Calculated properties

compound  case  theory  remark  result
underdense amorphous InGaZnO4 of density 5.53 g/cm³  O atom (neighbours Ga at 1.87 Å (which has 4 O), Zn at 1.88 Å (4 O), Ga at 2.07 Å (5 O), Zn at 2.20 Å (4 O)), pristine, quenched model 2, 1 eV broadening, energies calibrated against the measured ZnO peak  r2SCAN with half a core hole  not checked against measurements; a learned potential made the glass  O K-edge absorption intensity at the top of peak 1 of 2 (as a cross section) 1.43 Mb; maximum cross-section σ_max of O K-edge absorption peak 2 of 2 0.72 Mb
amorphous In-Ga-Zn-O (In:Ga:Zn = 5:1:3)  O atom (neighbours Ga at 1.84 Å (which has 4 O), In at 2.09 Å (5 O), In at 2.14 Å (6 O)), pristine, quenched model 2, 1 eV broadening, energies calibrated against the measured ZnO peak  LAK with a full core hole on r2SCAN geometries  not checked against measurements; a learned potential made the glass  O K-edge absorption intensity at the top of peak 1 of 3 (as a cross section) 1.16 Mb; maximum cross-section σ_max of O K-edge absorption peak 2 of 3 0.92 Mb; O K-edge XANES intensity at the top of peak 3 of 3 (as a cross section) 0.61 Mb